Nb2SiTe4 [P21/c] was studied in r2SCAN+rVV10, where its density equals 6.58 g/cm³, its energy above competing phases equals -25 meV/atom and its cohesive energy equals 4.62 eV/atom. Within r2SCAN+rVV10, NaCa3MgRu2Si2 [P4/nmm] is found to have a density of 3.16 g/cm³, an energy above competing phases of 34 meV/atom, a cohesive energy of 4.08 eV/atom and a states at Fermi level of 0.55 per eV per atom. Within r2SCAN, hexagonal Fe₅Si₃ [P6₃/mcm, no. 193] is found to have a density of 6.61 g/cm³, an energy above competing phases of -2 meV/atom, a cohesive energy of 4.91 eV/atom and a states at Fermi level of 0.56 per eV per atom. When it is measured, the density is 6.55 g/cm³ (hexagonal). tetragonal Ta₄SeS [P4/nmm, no. 129] was studied in r2SCAN+D4, where its density equals 12.76 g/cm³, its energy above competing phases equals 33 meV/atom and its states at Fermi level equals 0.59 per eV per atom. Within r2SCAN, monoclinic NdRuSi₂ [P2₁/m, no. 11] is found to have a density of 6.77 g/cm³, an energy above competing phases of -32 meV/atom and a states at Fermi level of 0.39 per eV per atom. monoclinic KHf₂₀HTe₈ [Pm, no. 6] was studied in r2SCAN, where its density equals 9.50 g/cm³, its energy above competing phases equals 30 meV/atom, its cohesive energy equals 5.45 eV/atom and its states at Fermi level equals 0.50 per eV per atom. Within r2SCAN, rhombohedral EuSi₆₂S [R3m, no. 160] is found to have a density of 2.45 g/cm³, an energy above competing phases of 108 meV/atom, a cohesive energy of 4.57 eV/atom and a states at Fermi level of 0.06 per eV per atom. orthorhombic ZrPtGe [Pnma, no. 62] was studied in r2SCAN, where its density equals 11.60 g/cm³, its energy above competing phases equals 60 meV/atom, its cohesive energy equals 6.14 eV/atom and its states at Fermi level equals 0.07 per eV per atom. tetragonal InS [I4/mmm, no. 139] was studied in r2SCAN, where its density equals 5.46 g/cm³, its energy above competing phases equals 44 meV/atom and its cohesive energy equals 3.34 eV/atom. When InS (orthorhombic, Pnnm) is measured, the density is 5.2 g/cm³ (298 K). tetragonal Ta₈GeSiSb₄N₂ [I422, no. 97] was studied in r2SCAN, where its density equals 11.01 g/cm³, its energy above competing phases equals 471 meV/atom, its cohesive energy equals 5.89 eV/atom and its states at Fermi level equals 0.38 per eV per atom. monoclinic Tl₂Ba₅Mn₅(SO₄)₁₂ [P2, no. 3] was studied in r2SCAN+U, where its density equals 4.05 g/cm³ and its energy above competing phases equals 25 meV/atom. trigonal AuI [P3₂21, no. 154] was studied in r2SCAN, where its density equals 7.37 g/cm³, its energy above competing phases equals 64 meV/atom and its cohesive energy equals 2.36 eV/atom. As measured, AuI (P42/ncm) has a cohesive energy of 501 kJ/mol (heats of formation). As measured, AuI (tetragonal, P42/ncm) has a density of 8.25 g/cm³. Within r2SCAN, rhombohedral Sc₃Hf₄TaN₈ [R3̄m, no. 166] is found to have a density of 10.47 g/cm³, an energy above competing phases of 48 meV/atom, a cohesive energy of 7.19 eV/atom and a states at Fermi level of 0.26 per eV per atom. Within r2SCAN, monoclinic Sr₄GeSi₃O₈(OH)₈ [P2, no. 3] is found to have a density of 3.63 g/cm³, an energy above competing phases of 7 meV/atom and a cohesive energy of 5.09 eV/atom. PbBi2S4 [Pnma] was studied in r2SCAN+rVV10, where its density equals 7.17 g/cm³, its energy above competing phases equals -4 meV/atom and its cohesive energy equals 3.43 eV/atom. Experiment gives it a density of 7.18 g/cm³ (galenobismutite, X-ray density). Within r2SCAN+rVV10, tetragonal InBi₃ [I4̄2d, no. 122] is found to have a density of 9.82 g/cm³, an energy above competing phases of 124 meV/atom, a cohesive energy of 2.45 eV/atom and a states at Fermi level of 0.62 per eV per atom. monoclinic CuAl₂SnSiAs₅ [Cm, no. 8] was studied in r2SCAN, where its density equals 4.63 g/cm³, its energy above competing phases equals 33 meV/atom, its cohesive energy equals 3.61 eV/atom and its states at Fermi level equals 0.06 per eV per atom. cubic perovskite SrNbO₃ was studied in r2SCAN+rVV10, where its density equals 5.81 g/cm³, its energy above competing phases equals 5 meV/atom, its cohesive energy equals 6.60 eV/atom and its states at Fermi level equals 0.24 per eV per atom. Cu2CdSiSe4 [I-42m] was studied in r2SCAN, where its density equals 5.41 g/cm³, its energy above competing phases equals -2 meV/atom and its cohesive energy equals 3.43 eV/atom. Within r2SCAN, monoclinic Co₁₅CuB₁₆ [Pm, no. 6] is found to have a density of 7.62 g/cm³, a cohesive energy of 5.68 eV/atom and a states at Fermi level of 0.215 per eV per atom. Within PBEsol, Ca2Cu2Zn [Immm] is found to have a density of 4.51 g/cm³ and a states at Fermi level of 0.67 per eV per atom. Within r2SCAN, rhombohedral Ta₂AlC [R3̄m, no. 166] is found to have a density of 11.49 g/cm³, an energy above competing phases of 28 meV/atom, a cohesive energy of 7.35 eV/atom and a states at Fermi level of 0.27 per eV per atom. When Ta2AlC (P63/mmc) is measured, the density is 11.82 g/cm³. Within r2SCAN, monoclinic Li₂MgHfO₄ [P2/c, no. 13] is found to have a density of 5.86 g/cm³, an energy above competing phases of 43 meV/atom and a cohesive energy of 5.78 eV/atom. hexagonal PaHfMoRe₃ [P6₃mc, no. 186] was studied in r2SCAN, where its density equals 16.15 g/cm³, its energy above competing phases equals 130 meV/atom, its cohesive energy equals 6.97 eV/atom and its states at Fermi level equals 1.14 per eV per atom. Within r2SCAN, CaNiBN [P4/nmm] is found to have a density of 4.40 g/cm³, an energy above competing phases of -59 meV/atom, a cohesive energy of 5.41 eV/atom and a states at Fermi level of 0.12 per eV per atom. In experiments on it, the density is 4.309 g/cm³ (tetragonal, from X-ray cell). hexagonal LaIr₆GeAs₃ [P6̄m2, no. 187] was studied in r2SCAN, where its density equals 14.87 g/cm³, its energy above competing phases equals 121 meV/atom, its cohesive energy equals 5.82 eV/atom and its states at Fermi level equals 0.51 per eV per atom. orthorhombic CoIrSi [Pnma, no. 62] was studied in r2SCAN, where its density equals 12.66 g/cm³, its energy above competing phases equals 33 meV/atom, its cohesive energy equals 5.96 eV/atom and its states at Fermi level equals 0.47 per eV per atom. Within r2SCAN+rVV10, hexagonal Y₂Ni₁₂P₇ [P6̄, no. 174] is found to have a density of 7.18 g/cm³, an energy above competing phases of -15 meV/atom, a cohesive energy of 5.23 eV/atom and a states at Fermi level of 0.47 per eV per atom. Within PBEsol, karrooite (MgTi₂O₅) is found to have a density of 3.67 g/cm³ and an energy above competing phases of -2 meV/atom. Experimentally, MgTi2O5 (Cmcm) has a density of 3.66 g/cm³ (theoretical full density). triclinic La₇Mo₈O₂₄ [P1, no. 1] was studied in r2SCAN+U, where its density equals 6.69 g/cm³ and its energy above competing phases equals 30 meV/atom. CsBa2Sr(CN2)(N3)F4 [Cmme] was studied in r2SCAN+rVV10, where its density equals 4.31 g/cm³, its energy above competing phases equals 27 meV/atom and its cohesive energy equals 5.18 eV/atom. Within r2SCAN, TaRe2C2 [P63/mmc] is found to have a density of 16.71 g/cm³, a cohesive energy of 7.83 eV/atom and a states at Fermi level of 0.319 per eV per atom.